rev-vdW-DF2 gives the band of the Si-O stretch of O bonded to Hf and Si (mixed with the Hf-O stretch of O bonded to Hf and Si; one mode per cell) at the reacting site before the step O-HfI3* + NH3 → O-HfI2(NH2)* + HI (earlier: HfI4 binds at O-H and loses I as HI) on α-cristobalite SiO2(101) with 4.9 single silanols per nm² (1.6 nm² cell) (remark: not checked against measurements) a surface-normal component of the infrared intensity per cell of 400 km/mol.